Computed values

Task: estimate the transition-state theory on HSE06-D3(BJ)//r2SCAN+rVV10 result for the reaction MoF6 → MoF5* + F* (with one of the surface's O pulled off it and onto the Mo) on amorphous InGaZnO4 with 6.9 OH per nm² (1.16 nm² cell, gas at 10 Pa) (remark: r2SCAN+rVV10 missed its lab check on sticking probabilities; a lower, reacted state exists; an approximate top, which may be no true saddle; includes a rearrangement of the surface; one patch of a glass that a learned potential made; other bonds change too; the saddle covers only part of the step; the saddle may be that of another motion; the slab has a lower form; with estimated vibrations).
Answer: log10 of the forward rate per site in s⁻¹, ignoring the reverse reaction (250 °C) 4.2

Task: estimate the transition-state theory on optB88-vdW//r2SCAN+rVV10 result for the reaction MoOCl(μ-O)* + H2 → MoHCl(OH)(μ-O)* on Si(100)-(2×1), with one H on each dimer atom, carrying the product of Si-H* + MoO2Cl2 → Si-MoO2Cl* + HCl (with one of its O inserted into a bond of the surface) (1.18 nm² cell, gas at 10 Pa) (remark: not checked against measurements; a barrierless path may exist; a spin crossing wasn't calculated; a structure isn't fully relaxed; its electronic state is in doubt; the path was followed in a higher electronic state; the precursor's own reaction is doubtful).
Answer: log10 of the forward rate per site in s⁻¹, ignoring the reverse reaction (250 °C) -8.0